DFT results

Calculations on TiNb2Au (P4mm) with r2SCAN yield a states at the Fermi level of 0.89 per eV per atom.

With r2SCAN, we obtain for monoclinic Ca3Al2Ge4 (#12) a states at the Fermi level of 0.36 per eV per atom.